Computed values

According to r2SCAN+rVV10, Ba2HgTe3 in Cmcm has a theoretical least direct gap of 1.16 eV.
According to r2SCAN+U, NaLa3V4O12 in P1 has a volume of 11.6 Å³ per atom.